At the r2SCAN+rVV10 level, PKU-5 (Al4B6O15) shows a ρ_calc of 2.83 g/cc, an energy relative to competing phases of 13 meV atom⁻¹ and a cohesive energy (E_coh) of 6.74 eV atom⁻¹.
According to RPBE, Ga3RhY3(001) surface (Cmcm, No. 63) (remark: on the second side of (001), next to Y) has a dissociative adsorption barrier of gas-phase N2 (RPBE) of 0.30 eV.